First-principles data

DFT (r2SCAN) run on amorphous multicomponent oxide with In, Ga and Zn cations in a mole ratio of 10:1:1, In atom (bonded to 4 O; 3.67 Å from the defect) at an O vacancy holding one H (charge -1; as H on metal; the missing O was bonded to 4 In; nearest metals In at 1.7 Å, In at 1.9 Å, In at 2.2 Å, In at 3.1 Å and In at 3.7 Å) (remark: such values missed their lab check, which had only other elements; a learned potential made the glass; it may ionize in a larger cell; metals trap two of the electrons, and in HSE06 such forms are almost never as stable as charge +1) finished: ¹¹⁵In quadrupolar coupling constant C_Q = 107 MHz, EFG tensor asymmetry = 0.87
DFT (r2SCAN) run on amorphous In-Ga-Zn oxide (In:Ga:Zn = 3:1:2), In atom (bonded to 6 O; 3.82 Å from the defect) at an O vacancy holding two H (charge 0; as two H on metals; the missing O was bonded to 2 In, 1 Ga and 1 Zn; nearest metals In at 2.1 Å, In at 2.1 Å, Ga at 2.3 Å, Zn at 2.8 Å and Ga at 3.3 Å) (remark: such values missed their lab check, which had only other elements; a learned potential made the glass; includes a lasting rearrangement of the glass) finished: ¹¹⁵In quadrupolar coupling constant C_Q = -281 MHz, EFG tensor asymmetry = 0.77